First-principles data

Calculations on Cu2ZnTiTe4 in #121 with HSE06+D3 yield a calculated band gap Eg of 1.06 eV.